Simulation summary

With hybrid DFT (HSE06), we obtain for MoFe4Au (space group F-43m) (remark: doubtful) a theoretical energy band gap of 0.00 eV. With DFT (PBEsol), we obtain for Y2ScInN4 (space group Fmmm) a directional harmonic mean hole mass ⟨1/mh*⟩⁻¹ of 0.412 m_0 and a total-energy difference E − E(ordered Pmmm) of -17.82 meV per atom. With Stillinger-Weber (force field), we obtain for ordered HgS0.2Te0.8 (space group Imm2) a lowest optical-branch frequency at the BZ center (negative for an imaginary mode) of 33.32 cm⁻¹. Calculations on Ti2CrN (space group P63/mmc) with DFT (r2SCAN) yield a magnetization M of 0.58 μB per atom.